Within DFT-r2SCAN, Sc₆InP₂Se₃ (No. 12) is found to have a Fermi-level DOS projected onto Sc 3d orbitals (per eV per Sc atom) of 0.54, a Fermi-level DOS projected onto In 5s orbitals (per eV per In atom) of 0.005, a Fermi-level DOS projected onto In 5p orbitals (per eV per In atom) of 0.44, a Fermi-level DOS projected onto P 3p orbitals (per eV per P atom) of 0.048 and a Fermi-level DOS projected onto Se 4p orbitals (per eV per Se atom) of 0.069. Within DFT-r2SCAN, NiCu₆Au (No. 123) is found to have a ρλ along the worst axis of 11.3 ×10⁻¹⁶ Ω m².